DFT results

At the HSE06 level, Ba<sub>3</sub>SrIn<sub>2</sub>Ga<sub>2</sub>O<sub>10</sub> in P1 shows a computed band gap of 3.03 eV.

At the r2SCAN+rVV10 level, a neutral Br vacancy (5-fold site) in Rb2ZrBr6 in I4/m (36-atom cell) shows a net spin moment of the cell of 1 μB and a largest spin moment on one atom of 0.343 μB.

According to LDA, Cd<sub>6</sub>ZnSe<sub>3</sub>Te<sub>4</sub> in Cm (remark: doubtful: it includes the strain energy of another functional's geometry) has a formation energy of -0.36 eV/atom.

At the PBEsol+D3(BJ) level, a (110)-oriented film of Sr<sub>2</sub>MgZn (~8 Å thick, outermost Mg replaced by Tl) shows a work function of 2.98 eV.

At the HSE06 level, a neutral P-on-Ga antisite (next to 4 Sb) in In2Ga2PSb3 in Amm2 (32-atom cell) shows a computed gap between filled and empty levels of 0.000 eV.

At the r2SCAN+SOC level, Sc substituting for Hf in HfTa5C6 in P-3m1 (1 in 4) shows a density of states within about 0.4 eV of the Fermi level of 0.287 states/eV per atom.

At the r2SCAN50 level, a Bi-for-Te substitution (Bi<sub>Te</sub>) in KTeOF<sub>3</sub> in P2<sub>1</sub> (substituted fraction x = 1/4) shows a computed gap between filled and empty levels of 7.399 eV, a net spin moment of the cell of 1 μB and a largest spin moment on one atom of 0.913 μB.

At the DD-RSH-CAM level, a Sn-for-Si substitution (Sn<sub>Si</sub>) in SrTiSi<sub>2</sub>O<sub>7</sub> in Cmcm (substituted fraction x = 1/8) shows a computed widest gap near the Fermi level of 7.510 eV and a computed gap between filled and empty levels of 7.510 eV.

At the rVV10 level, a Ga-for-Sn substitution (Ga<sub>Sn</sub>) (3-fold site) in Sn<sub>3</sub>O<sub>4</sub> in P2<sub>1</sub>/c (substituted fraction x = 1/12) (remark: doubtful: differences from other cells or methods may come from unequal k-meshes, smearings or other settings) shows a largest spin moment on one atom of 0.088 μB.

At the TASK level, BaCrS2 in P4/nmm shows a density of states within about 0.2 eV of the Fermi level of 0.124 states/eV per atom, a spin polarisation near the Fermi level of 100 % and a largest spin moment on one atom of 3.847 μB.

At the BEEF-vdW level, a neutral Ru vacancy (next to 6 Ru and 8 Ta) in Ta3Ru4Cu in Pmmm (32-atom cell) shows a density of states within about 0.4 eV of the Fermi level of 0.440 states/eV per atom.

At the HISS level, the (10-10) surface of Cs3F2Cl in P-3m1 (11.4 Å film) shows an ionization energy of 6.95 eV.

At the PBEsol level, a (110)-oriented surface of TiAuZn<sub>2</sub> in F-43m (4.4 Å thick film) shows a density of states within about 0.2 eV of the Fermi level of 0.933 states/eV per atom.

At the HSE06 level, Cu<sub>2</sub>HgSiTeS<sub>3</sub> in Cm shows a computed band gap of 1.26 eV.

At the r2SCAN+rVV10 level, WMo<sub>2</sub>SSe<sub>5</sub> in Cm shows a lattice constant a of 17.08 Å, a lattice constant b of 3.287 Å, a lattice constant c of 6.786 Å, a density of 7.285 g/cm³, a mean distance to the nearest neighbour of 2.490 Å and a β of the conventional cell of 106.2 °.

According to vdW-DF-C09, Ir<sub>3</sub>Rh<sub>2</sub> in I4/mmm has a density of states within about 0.4 eV of the Fermi level of 1.121 states/eV per atom.

At the r2SCAN level, a F-for-O substitution (F<sub>O</sub>) in In<sub>6</sub>O in R-3m (substituted fraction x = 1/4) (remark: doubtful) shows a density of states within about 0.4 eV of the Fermi level of 0.382 states/eV per atom.

According to PBEsol, MgBeSe<sub>2</sub> in P3m1 has a volume of 21.3 Å³/atom.

According to r2SCAN, a (110)-oriented surface of TiRu<sub>2</sub>Pt<sub>2</sub>Al<sub>3</sub> in P4mm (6.5 Å thick film) has a surface energy of 1.84 J/m2.

At the GW (G0W0@r2SCAN) level, a Pt-for-Pd substitution (Pt<sub>Pd</sub>) in MnPdO<sub>4</sub> in P2<sub>1</sub>/c (substituted fraction x = 1/6) shows a computed widest gap near the Fermi level of 0.864 eV and a computed gap between filled and empty levels of 0.864 eV.

According to r2SCAN, a Hg-for-Ag substitution (Hg<sub>Ag</sub>) in a sheet of AgAuCl<sub>4</sub> (substituted fraction x = 1/6) has a work function of 5.96 eV.

At the LAK level, Co substituting for Ni in B20 NiSi in P213 (1 in 16) (remark: doubtful: it includes the strain energy of another functional's geometry) shows a substitution energy of -0.14 eV.

According to PBEsol, the (110) surface of MnNi2Al3 in P4/mmm (5.9 Å film) has a net magnetic moment of 0.44 μB/atom.

According to r2SCAN, a (001)-oriented surface of MgPd<sub>2</sub> in Pnma (12.2 Å thick film) has a surface energy of 1.51 J/m2.

According to HSE06, SnSiGeSe<sub>6</sub> in C2 has an energy of mixing from SnGe2Se6 and SnSi2Se6 in the C2/c structure of -1.191 meV/atom.

According to HSE06, an ultrathin sheet of CrOCl in Pmmn (1L nanosheet) has an ionization energy of 7.70 eV.

At the LDA level, YCu<sub>4</sub>P<sub>2</sub> in P4<sub>2</sub>/mnm shows a density of states within about 0.4 eV of the Fermi level of 0.259 states/eV per atom.

At the rVV10 level, NbWSe<sub>3</sub>Te in P3m1 shows a density of states within about 0.4 eV of the Fermi level of 0.521 states/eV per atom.

At the HSE03 level, CaBi2O4 in C2/m shows a computed smallest direct gap of 2.988 eV.

At the HSE06 level, a (11-20)-oriented surface of SrYPt<sub>2</sub>P<sub>2</sub> in P-3m1 (8.2 Å thick film) (remark: doubtful: it includes the strain energy of another functional's geometry) shows a surface energy of 1.29 J/m2.

At the PET-OMAD-S+D3(BJ) (machine-learned potential) level, a Te-for-P substitution (Te<sub>P</sub>) (site 2 of 4) in Ga<sub>4</sub>NP<sub>2</sub>As in Cm (substituted fraction x = 1/12) shows a substitution energy of 0.99 eV.

At the HSE06 level, a (110)-oriented surface of Ag<sub>2</sub>BiSbSe<sub>4</sub> in Imma (14.3 Å thick film) shows an ionization energy of 4.57 eV.